DFT results

With DFT-r2SCAN, we obtain for Ag2Ir2O5 (P2/m) a theoretical band gap of 0.00 eV.
With r2SCAN+rVV10, we obtain for triclinic AsSe2 (P-1, #2) a theoretical band gap of 1.18 eV.
Calculations on triclinic MnBiF6 (P-1, #2) with r2SCAN+U+rVV10 yield a theoretical band gap of 1.73 eV.
Calculations on monoclinic Cr8NiCd3S16 (Cc, #9) with DFT-HSE06 yield a theoretical band gap of 1.59 eV.
Calculations on Fr2Nd2MgCdPo6 (P3m1) with DFT-HSE06 (remark: 4f levels left out) yield a theoretical band gap of 1.14 eV.
With DFT-HSE06, we obtain for monoclinic Bi6MnMg10Te2 (Pm, #6) a theoretical band gap of 0.76 eV.
Calculations on monoclinic Sn2NbLa (C2/m, #12) with DFT-r2SCAN yield a theoretical band gap of 0.00 eV.
Calculations on Y2Fe3RhGe4 (Ibam) with DFT-r2SCAN yield a theoretical band gap of 0.00 eV.